subsurface interstitial S under the Ta(110) surface (1.6 S atoms/nm², most stable site 2.15 to 4.3 Å deep) was studied in RPBE on rescaled rev-vdW-DF2 geometries (remark: the same calculation in rev-vdW-DF2 missed its lab check on pure metals), where its energy change on absorbing S from H2S(g) and releasing H2(g) (negative if energetically favourable) equals 0.43 eV and its energy difference ΔE with respect to S at the surface adsorption site equals 3.45 eV.
Within HSE06 on r2SCAN+rVV10 geometries, polar orthorhombic (Pca21) HfO2 with Sc on 9.38% of the cation sites and V on 9.38% of the cation sites (stress-free, one quasi-random Hf26Sc3V3O64 cell, uniform polarization reversal through the tetragonal structure) (remark: the tetragonal structure is distorted) is found to have a calculated bandgap (at the transition state) of 3.48 eV.
the surface reaction CH3NC(CH3)NCH_ads → CH3NC(CH3)N_ads + CH_ads on NiAl(100), Al termination was studied in harmonic transition-state theory on optB88-vdW//rev-vdW-DF2 (remark: the same calculation in rev-vdW-DF2 missed its lab check on barriers), where its log₁₀ of the forward rate constant kf (s⁻¹) at 200 °C equals 7.0, its log₁₀ of the forward rate constant kf (s⁻¹) at 300 °C equals 8.0, its log₁₀ of the forward rate constant kf (s⁻¹) at 400 °C equals 8.7 and its log10 kb (s⁻¹ per site, unit coverages) at 300 °C equals -4.4.
Within LDA on rescaled PBEsol geometries, the (1 1 -2 11) facet of Ti (P63/mmc, hexagonal) (stepped surface with (0001) terraces, unreconstructed) (remark: not checked against measurements) is found to have a γ_surf of 2.36 J m⁻².
The etch step (*Si)2(*SiH)Si(NH2) + HBr(g) → (*Si)2SiBr(NH2) + *SiH2 (HBr breaking the Si-Si dimer bond) on (2×1)-reconstructed Si(100) surface with one NH2/H pair on every dimer and all NH2 on the same side of the row (A_cell = 1.18 nm²) was studied in r2SCAN+rVV10 (remark: this method missed its lab check on barriers; a higher saddle may lie on the way), where its saddle-point energy relative to the separated-reactant asymptote equals 0.35 eV and its reverse barrier equals 1.44 eV.
A loss peak (mostly the O-H stretch of OH bonded to two Al; the higher in wavenumber of 2 such) in the infrared difference spectrum (after less before, reacting groups only, field normal to the surface, 20 cm-1 line width) of the step O-H* + RuCp2 → O-Ru(C5H5)* + CpH on (0001)-oriented α-Al2O3 with a hydroxylated surface (15.3 bridging OH sites/nm²) (1.4 nm² per periodic cell) was studied in r2SCAN+rVV10 (remark: not checked against measurements; the product may have lower forms), where its IR intensity loss per cell (equivalent single line of the same peak height) equals 25 km/mol.
An O atom (bonded to 2 Si at 1.62 to 1.63 Å with an angle of 147°; 2.3 Å from the defect's centre; 4.5 Å into the amorphous SiO2 from the interface) at an O vacancy (charge 0; 5.6 Å into the amorphous SiO2 from the interface) in a stack of SiO2 on Si0.75Ge0.25(001) pseudomorphic to Si was studied in r2SCAN ΔSCF on HSE06 geometries (remark: atoms' shifts narrowly missed their lab check; one small model of the interface; the alloy is an ordered stand-in), where its ΔBE(O 1s) vs. the interior mean of defect-free amorphous SiO2 equals -0.31 eV.
A Zn atom (bonded to 4 O; 3.92 Å from the defect) at an O vacancy (charge +2; the missing O was bonded to 1 In and 3 Zn; nearest metals Zn at 2.2 Å, In at 2.3 Å, Zn at 2.3 Å, Zn at 2.5 Å and Zn at 3.3 Å) in In-Zn-O in the amorphous phase (In:Zn at. ratio 1:5) was studied in r²SCAN (remark: not checked against measurements; a learned potential made the glass; without the cell's charged background, about 0.2 eV higher per unit of positive charge; with the core hole its sign may differ), where its Zn 1s binding energy shift in the initial-state approximation, relative to the Zn mean in the pristine film equals 0.27 eV and its defect-induced initial-state shift in the Zn 1s binding energy of the same atom equals 0.12 eV.
An F atom (bonded to Ti of the surface) of reacted CF2 (split into CF (on Si and Ti) and F (on Ti)) on bare C54-TiSi2(001) (coverage 0.64 per nm²) was studied in RPBE ΔSCF on r2SCAN+rVV10 geometries (remark: not checked against measurements; the thin slab distorts; the surface is metastable, as it has a lower form; other products may be lower), where its F 1s BE shift (after adding the work function of the surface without adsorbates, reference: F attached to C in CF2 vapor) equals -7.95 eV.
Within PBEsol on HSE06 geometries, an oxygen divacancy (V_{O}–V_{O}) in ZrSiO4 (I41/amd, tetragonal) (charge -1, spin 1/2, about C2 symmetry, nucleus: O with 1 Si at 1.62 Å and 2 Zr at 2.13 to 2.26 Å, 3.96 Å from the atom with the most spin, mean of 2 alike) (remark: this charge is never the stable one; the sign means little, as η is near 1) is found to have an electric quadrupole interaction constant eQV_zz/h of O-17 of -2.45 MHz.
Within r2SCAN on HSE06 geometries, Mn on Ti's site in anatase TiO2 (I41/amd) (charge -1, spin 2, about D2d symmetry, nucleus: O with 1 Mn at 1.90 Å and 2 Ti at 1.95 Å, 1.9 Å from the atom with the most spin, mean of 2 alike) (remark: in a test radical the isotropic part was over 25% off the all-electron value) is found to have an isotropic hyperfine interaction with the oxygen-17 nucleus of -1.52 MHz and a uniaxial hyperfine constant b of the oxygen-17 nucleus (A∥ = a + 2b) of 2.13 MHz.
charge-compensated Eu-doped tetragonal ZrO2 (P42/nmc) with Eu on 6.25% of cation sites and vacancies on 1.56% of O sites (unstressed, disorder represented by a single Zr30Eu2O63 quasirandom cell) was studied in HSE (remark: not checked against measurements; 4f levels left out), where its calculated bandgap (counting any defect levels) equals 5.68 eV.
Within r²SCAN, NbN (Fm-3m, cubic) (stretched equally in all directions within (110), thickness unconstrained) (remark: in r2SCAN the structure is unstable, or nearly so, even before it's strained) is found to have an εzz at εxx = εyy = 32% of -15.5 %.
Within optB88-vdW//rev-vdW-DF2, *CH3CH2CH2CH3 → *CH3CH2CH2CH2 + *H on the Al/Ru-terminated RuAl(110) facet (remark: not checked against measurements) is found to have an energy change of the surface reaction, each species adsorbed on its own of 0.07 eV.
The P vacancy at the In core of the 30° Shockley partial in InP (F-43m) (Burgers vector 1/6⟨112⟩, line along ⟨110⟩, glide plane (111), core structure: glide set, with its core atoms paired along the line, one defect per 16.7 Å of line) was studied in r²SCAN (remark: this method missed its lab check in Si; the core shifts or is rebuilt, so it depends on the defects' spacing; includes the potential of a charged line, which depends on the cell), where its binding energy to the dislocation in charge state +1 (positive = attractive) equals 1.09 eV and its binding energy to the dislocation in charge state -1 (positive = attractive) equals 1.00 eV.
Within r2SCAN with semicore states, an O atom (bonded to 3 Ga at 1.86 to 1.91 Å) in Ga-Zn-O in the amorphous phase (Ga:Zn at. ratio 2:1) (pristine, quenched model 4) (remark: such values missed their lab check; a learned potential made the glass) is found to have a ¹⁷O quadrupole coupling C_Q (eQV_zz/h) of 3.96 MHz.
The band of the rock of CH3 bonded to N (the highest in wavenumber of 3 such; 3 modes per cell) at the reacting site after the step O-H* + Hf(NMe2)4 → O-Hf(NMe2)3* + HNMe2 on hydroxylated MgO(111), with 13.1 bridging OH per nm² (0.9 nm² cell) was studied in GGA-PBEsol (remark: not checked against measurements; the product may have lower forms; rough, from few k-points), where its total in-plane IR intensity per cell (both components added) equals 210 km/mol.
CH3CH2CH2CH3 adsorbed on Al/Cu-terminated θ-CuAl2(101) was studied in rev-vdW-DF2, where its change in zero-point energy upon adsorption equals 0 eV, its q_ads (Bader) equals -0.08 e, its work function change upon adsorption at one adsorbate per 1.41 nm² equals -0.11 eV and its top harmonic vibrational frequency of the adsorbed species equals 3002 cm^-1.
HfS2 (P-3m1) with V replacing 2.08% of the Hf atoms, i.e. 3.1×10²⁰ V atoms per cm³ (ordered uncharged dopants in a bulk layered crystal, r2SCAN+rVV10-optimized lattice of the undoped material, spin-orbit effects ignored) was studied in TASK on r2SCAN+rVV10 geometries (remark: not checked against measurements), where its calculated VBM-referenced mean energy of the in-gap impurity band (IB) for majority spin equals 0.63 eV, its calculated minimum energy E_min of the impurity-derived majority-spin gap states (vs. VBM) equals 0.61 eV, its calculated upper limit of the majority-spin band of impurity gap states above the valence-band maximum (VBM) equals 0.66 eV, its proportion of majority-spin in-gap impurity band states occupied by electrons equals 0.0 %, its proportion of the impurity-induced majority-spin gap states residing on vanadium equals 80 % and its contribution of the atoms neighboring V to the majority-spin in-gap impurity band equals 12 %.
Within r2SCAN+rVV10, Li/Ti co-doped rocksalt GaN with 4.17% Li and 8.33% Ti on the cation sites (unstressed, disorder represented by a single Ga42Ti4Li2N48 quasirandom cell) is found to have a cell volume normalized per cation site of 18.75 Å³.
Within detailed balance with unit sticking on optB88-vdW//rev-vdW-DF2, Al(Me-amd)Cl2 adsorbed on Al/Ir-terminated IrAl(110) (Me-amd: N,N'-dimethylacetamidinate) (remark: the same calculation in rev-vdW-DF2 missed its lab check on binding energies) is found to have a log10 of the desorption rate constant in s⁻¹ at 200 °C of -1.3 and a log10 of the desorption rate constant in s⁻¹ at 300 °C of 2.5.
The Sn-vacancy pair (Sn_{In}–V_{O}) in bixbyite In2O3 (indium site having 6 oxygen neighbours, mean distance 2.19 Å, excess of spin-up over spin-down worth 0 μB at charge +3 and 1 μB at charge +2) was studied in HISS (remark: one charge is never the lowest (negative U); the pair isn't bound at some charges; the host also self-traps holes; such values missed their lab check), where its free-to-bound emission linewidth at 0 K (hole capture in charge state +2) equals 0.45 eV.
Within ωB97M-V with measured sublimation enthalpies and rev-vdW-DF2's formation energy of the solid, the reaction Pt(CH2CHCH2)2(g) + SiH3N(CH3)2(g) → PtSi(s) + 2 CH3CHCH2(g) + CH3NCH2(g) + H2(g) (remark: this method missed its lab check) is found to have an enthalpy change of the reaction at 298 K of -2.35 eV.
Within HSE, an O atom (bonded to 2 Si at 1.60 to 1.64 Å with an angle of 133°; 5.9 Å from the defect's centre; 2.5 Å into the amorphous SiO2 from the interface) at an O vacancy (charge 0; 3.4 Å into the amorphous SiO2 from the interface) in a stack of monoclinic HfO2(001) film on an amorphous SiO2 substrate (remark: one small model of the interface) is found to have a ground-state O partial charge from intrinsic atomic orbitals of -0.92 e.
Within r2SCAN+rVV10, a short-circuited stack of SrO-terminated SrRuO3(001) bottom electrode, tetragonal P4mm BaTiO3 (001) film and Al(001) top electrode (17 cation planes thick, ending in TiO2, cubic perovskite SrRuO3 and fcc Al strained to fit the film, abrupt single-domain model, polarized away from the top interface, reached by spontaneous reversal from the opposite polarity, planes counted from the interface that the polarization points away from) (remark: not checked against measurements; an electrode reconstructed) is found to have a Bader charge averaged over the cations in cation plane 13 of 2.28 e, a Bader charge averaged over the cations in cation plane 14 of 1.56 e, a Bader charge averaged over the cations in cation plane 15 of 2.29 e, a Bader charge averaged over the cations in cation plane 16 of 1.56 e and a Bader charge averaged over the cations in cation plane 17 of 2.27 e.
The reaction O-AlEt2* + H2O → O-AlEt(OH)* + C2H6 (co-reactant's ligand exchange; following O-H* + AlEt3 → O-AlEt2* + C2H6; the grafted Al is bonded to two O of the surface) on hydroxylated monoclinic ZrO2(-111), with 4.5 bridging OH per nm² (1.33 nm² cell) was studied in RPBE//r2SCAN+rVV10 (remark: not checked against measurements), where its adsorption energy prior to reaction (negative values indicate binding) equals -0.62 eV and its ΔE from infinitely separated reactants to infinitely separated products for the best of the sites tested equals -2.34 eV.
Within detailed balance with unit sticking on rev-vdW-DF2, N2 adspecies on the Al termination of Ni2Al3(10-11) (remark: this method missed its lab check on binding energies) is found to have a log10 of the desorption rate constant in s⁻¹ at 200 °C of 3.9, a log10 of the desorption rate constant in s⁻¹ at 300 °C of 6.1 and a log10 of the desorption rate constant in s⁻¹ at 400 °C of 7.7.
a C vacancy near the SiO2/4H-SiC(1-100) interface (4H-SiC region, 5.6 Å from interface no. 1, 4 Si in the site's first coordination shell) was studied in HISS (remark: one site in one model; the same calculation in HSE06 missed its lab check), where its effective Hubbard correlation energy U of the defect at charge -1 equals 0.09 eV.
Within GGA-PBEsol, AlN, layered hexagonal, buckling suppressed by constraint, Zr dopant on 6.25% and compensating V_cation on 2.08% of cation sites (pinned to the wurtzite polymorph's (0001) surface mesh, biaxial in-plane strain of -1%, cation disorder from a single Al44Zr3N48 SQS) (remark: not checked against measurements) is found to have an energy referenced to the wurtzite film of 358.6 meV per formula unit.
Within DFT-LDA, antipolar orthorhombic (Pbca) HfO2 doped with 12.5 cat.% Y, charge-compensated by oxygen vacancies on 3.12% of the O sites (on a (001) polar-phase template at +2% epitaxial strain, in its own energetically favored orientation, one Hf28Y4O62 quasirandom configuration) (remark: not checked against measurements) is found to have a calculated bandgap (counting any defect levels) of 3.86 eV.
Mn replacing Si at the coincidence interface between Si-terminated CoSi2(111) and Si-terminated 3C-SiC(111) (area per solute 1.10 nm², supercell with 9:13 surface cells, rotation angle 13.9°, in-plane strains in SiC of 1.5% and 1.5%) was studied in GGA-PBEsol (remark: not checked against measurements; an idealized interface, with no sites tried inside the SiC), where its energy change on moving the solute from a substitutional site in bulk CoSi2 to the most stable segregation site equals -0.30 eV.
the reaction MoCpN* → Mo(Cp)* + N* on Mo(110) was studied in harmonic transition-state theory on RPBE//rev-vdW-DF2 (remark: an adsorbate's ring lies on the surface, and has nearly left its metal), where its log10 kb (s⁻¹ per site, unit coverages) at 300 °C equals 8.2.